First-principles data

GGA-PBEsol gives AuGaZr2O6 in Pmm2 an effective mass of electrons of 0.50 m_e.

In the lab, BaTiO3 (P4mm) shows an electron mass of 6.5 m_e. GGA-PBEsol predicts that tetragonal BaTiO3 in P4mm has an effective mass of electrons of 0.64 m_e.

PBE+D3(BJ) predicts that In3GaTe2S2 in P3m1 has an effective mass of electrons of 0.09 m_e.

optB88-vdW predicts that Zr2S3Se in P3m1 has an effective mass of electrons of 0.70 m_e.

GGA-PBEsol predicts that Sc4InN5 in Immm (+1.5% equibiaxial strain in (100)) (remark: doubtful: the differences between the cells may be largely numerical noise or rounding) has an effective mass of electrons of 0.29 m_e.

GGA-PBEsol predicts that Ba4HfZrTi2O12 in I4/mmm (-0.5% equibiaxial strain in (001)) has an effective mass of electrons of 0.60 m_e.

GGA-PBE gives hexagonal La2O3 in P-3m1 (-1% uniaxial strain along [1-100]) (remark: doubtful) an effective mass of electrons of 1.49 m_e.

r²SCAN gives Ge5STe4 in Cm (biaxially strained by +2.4% in the (001) plane, cell otherwise fixed) an effective mass of electrons of 0.25 m_e.